## a-InGaZnO4 (cooling rate 270 K/ps), O atom (neighbours Ga at 1.87 Å (which has 4 O), In at 2.08 Å (5 O), In at 2.17 Å (4 O), Zn at 2.37 Å (6 O); 3.44 Å from the defect) at an O vacancy (charge +1; the missing O was bonded to 2 In, 1 Ga and 1 Zn; nearest metals In at 1.9 Å, Zn at 2.3 Å, In at 2.8 Å, Ga at 3.3 Å and Ga at 3.4 Å)
HSE06 on r2SCAN geometries results
remark: a learned potential made the glass; it may ionize in a larger cell; this form is never the stable one in HSE06
net s spin on the atom (in its PAW sphere): 0.010 electrons
net p spin on the atom (in its PAW sphere): 0.055 electrons